Calculations on monoclinic Al2GaTe3 [#12] with PET-OMAD-S+D3(BJ) (machine-learned potential) yield a Voigt–Reuss–Hill shear modulus of 18.47 GPa, a Young's modulus (Voigt–Reuss–Hill average) of 46.13 GPa and a polycrystalline Poisson's ratio ν (Hill average) of 0.249.